First-principles data

Compound, Symmetry, Case, Functional, Result
AlICl6, P21, "Te substituting for Cl (site 6 of 6), 1 in 24", HSE06+D3(BJ), calculated widest gap near the Fermi level 1.760 eV; calculated gap between filled and empty levels 1.760 eV; net spin moment of the cell 1 μB; largest spin moment on one atom 0.508 μB
Sn2F3Cl, "P2_13, No. 198", "Se atom occupying a Cl lattice site (Se_Cl), 1 in every 4 substituted", HSE06 hybrid DFT, calculated widest gap near the Fermi level 3.146 eV; calculated gap between filled and empty levels 0.000 eV; net spin moment of the cell 1 μB; largest spin moment on one atom 0.355 μB
Ag2CuAsS4, "I-4, No. 82", "Ca atom occupying an Ag lattice site (Ca_Ag) (site 1 of 2), 1 in every 10 substituted", HSE06 hybrid DFT, calculated widest gap near the Fermi level 1.127 eV; calculated gap between filled and empty levels 0.000 eV
GaAl5N6, P3m1, -, r2SCAN meta-GGA, calculated widest gap near the Fermi level 4.046 eV; calculated gap between filled and empty levels 4.046 eV